Computed values

1. germanium-alloyed rutile TiO₂ containing 1 Ge in place of Ti per 8 formula units, at equilibrium lattice parameters: r²SCAN+rVV10 (remark: not checked against measurements) energy relative to 0.875 rutile TiO2 + 0.125 rutile GeO2 30.5 meV per formula unit